## Ni2B (space group I4/mcm), +1% biaxial strain in the (001) plane
r2SCAN results
frequency of the lowest Γ-point optical mode (negative values denote imaginary frequencies): 154.2 cm^-1

## hexagonal diamond tin
HSE06 results
mean density of states in a window of roughly ±0.2 eV centred on E_F: 0.014 states/eV per atom

## BeCd4SeTe4 (space group R3m)
r2SCAN results
m_e*: 0.12 mₑ

## KMgN3O6 (space group R3)
LDA results
m_e*: 3.42 mₑ

## BaGa2Sn3 (space group P6/mmm)
r2SCAN results
isotropically averaged Drude plasma energy: 6.177 eV
intraband plasma energy for polarisation parallel to the basal plane: 4.652 eV
c-axis unscreened plasma energy: 8.436 eV
direction-averaged ρλ: 13.76 10⁻¹⁶ Ω m²
basal-plane ρλ: 20.55 10⁻¹⁶ Ω m²
ρλ figure of merit for c-axis transport: 8.282 10⁻¹⁶ Ω m²

## indium(III) antimonide (InSb) (space group P4_2/mnm)
HSE06 results
computed bandgap energy: 0.4 eV
experiment: InSb (cubic, F-43m): band gap 0.18 eV (300 K)

## Sr6Bi3IBr2 (space group C2/m), biaxial ε_∥ = +3%, (001) plane
HSE06 results
volume per atom: 41 Å³ per atom

## PbWO3 (space group Pm-3m)
r²SCAN+rVV10 results
computed bandgap energy: 0.0 eV

## TaRuFe4 (space group F-43m)
PBEsol results
E_form: -0.1 eV/atom

## NbVRh2Pt2Zn2 (space group C222)
OFR2 results
mean density of states in a window of roughly ±0.2 eV centred on E_F: 0.450 states/eV per atom
spin polarization near the Fermi level: 31.01 %
largest on-site spin moment: 0.713 μB

## Ti2C (space group P-3m1)
GFN1-xTB (tight binding) results
volume per atom: 13 Å³ per atom

## CsRbLi2Hg2Se4 (space group Cmm2)
RS-DDH results
computed lowest direct band-gap energy E_dir: 3.559 eV